DFT results

| Crystal | System | Theory | Remark | F 1s binding energy (referenced to the vacuum level of the adsorbate-free surface, calibrated to one measured line) [eV] |
|---|---|---|---|---|
| hydroxylated monoclinic ZrO2 (-111) facet with 4.5 μ-OH groups per nm² | F atom (bonded to Hf, and to Zr of the surface; one of 2 alike) of intact adsorbed HfF4, coverage 0.75 × 10¹⁴ cm⁻² | PBEsol ΔSCF on r²SCAN+rVV10 geometries | its lab check passed, but had no case like this; a bond of the surface opens | 690.15 |